formula & symmetry & functional & result \\
\hline
Ni2CrV3(PO4)6 & P1 & HSE06 & calculated minimum direct energy gap 1.49 eV \\
In$_2$FeTe$_4$ & I-4, #82 & r²SCAN+rVV10 shifted to the HSE06 gap & n(E ⊥ c) at 589 nm 3.26; c-axis refractive index at 589 nm 3.08 \\
GaCo$_2$Sr & P6$_3$/mmc, #194 & r2SCAN & G-modulus 29.0 GPa; Young's modulus 76.8 GPa; Poisson's ratio 0.33; density 5.62 g/cm3; bulk modulus (K) 69.0 GPa; universal anisotropy index A^U 8.0 \\
CsP$_3$O$_8$ & P-3, #147 & r²SCAN + SOC & valence-band spin splitting 0.00 meV; valence-band spin-splitting strength α$_v$ 0.00 eV Å; conduction-band spin splitting 0.00 meV; CB spin-splitting coefficient α 0.00 eV Å \\
Sn$_4$MoHf & I4/mcm, #140 & r2SCAN & per-atom electron population of the occupied Hf(5d) states 2.9; occupied Hf 5d band centre relative to E$_F$ -2.51 eV; per-atom electron population of the occupied Mo(4d) states 5.5; occupied Mo 4d band centre relative to E$_F$ -1.98 eV; per-atom electron population of the occupied Sn(5s) states 1.4; occupied Sn 5s band centre relative to E$_F$ -7.30 eV \\
orthorhombic YMnAl$_{2}$ & Cmcm & r2SCAN & atomic volume 19.4 Å^3/atom \\
YBa$_3$Sb$_2$O$_9$ & P-3m1, #164 & r2SCAN & average Bader volume of Ba 22.9 Å3; average Bader volume of Y 11.8 Å3; average Bader volume of Sb 10.2 Å3; average Bader volume of O 14.0 Å3 \\
Zn$_2$CuGd & Cmcm, #63 & r2SCAN & μ$_{0M}$ 1.26 T; spin polarization P at the Fermi energy 17 % \\